formula	case	functional	remark	stable charge with the Fermi level at the VBM of amorphous In2O3 [e]	stable charge with the Fermi level at the CBM of amorphous In2O3 [e]
defect complex of N_O and H near the interface of amorphous HfO2 on amorphous In2O3	5.5 Å into the a-In2O3 from interface 1	TASK	one site in one model; shallow levels aren't counted; the passivant doesn't stay bonded at the defect; includes a wider rearrangement of the stack; a more oxidized form may be more stable; its depth differs with its charge	6	0.00